According to r2SCAN molecular dynamics, the recoil ejection of W from the surface of surface obtained by adding 4.7 F atoms per nm² to bare W(110) (kick along the outward normal to the W atom, which has 10 W-W and 1 W-F bonds to the surface and lies 1.59 Å below the highest atom, 0.85 nm² cell at 0 K, one trajectory after a recoil of 11.67 eV) has a magnetic moment from the spin density inside the W's atomic spheres at a simulation time of 15.73 fs of 0.00 Bohr magnetons, a magnetic moment from the spin density inside the W's atomic spheres at a simulation time of 33.07 fs of 1.30 Bohr magnetons, a magnetic moment from the spin density inside the W's atomic spheres at a simulation time of 49.13 fs of 2.47 Bohr magnetons, a magnetic moment from the spin density inside the W's atomic spheres at a simulation time of 72.01 fs of 3.20 Bohr magnetons, a magnetic moment from the spin density inside the W's atomic spheres at a simulation time of 94.9 fs of 3.25 Bohr magnetons and a magnetic moment from the spin density inside the W's atomic spheres at a simulation time of 124.32 fs of 3.88 Bohr magnetons.